r²SCAN gives HfIrPd (Cmcm) a N(E) within ~0.2 eV of E_F of 0.530 states/eV per atom, a Hill-averaged shear modulus G_H of 60.36 GPa, a Young's modulus E in the Hill approximation of 165.2 GPa, a ν_H of 0.368, a polycrystalline longitudinal sound velocity of 4.297 km/s and a speed of sound (shear waves, polycrystal) of 1.963 km/s.
TASK predicts that B3 BeSe (biaxial ε_∥ = -1%, (111) plane) has a harmonic mean of the directional hole effective masses of 0.381 m0.
PET-OMat-S (machine-learned potential) predicts that Ir10TaV (Imm2) has a lowest ω_opt(Γ) (< 0 if imaginary) of 105.4 cm^-1.
MACE-MPA-0 (machine-learned potential) predicts that SbRuO3 (Pm-3m) has a polycrystalline longitudinal sound velocity of 5.624 km/s, a speed of sound (shear waves, polycrystal) of 1.720 km/s and a Debye temperature derived from elastic moduli of 251.6 K.